Simulation summary

Crystal	Symmetry	Method	E_form [eV atom⁻¹]
rhombohedral NaZr₂N₂Cl₂	No. 166	r²SCAN	-1.89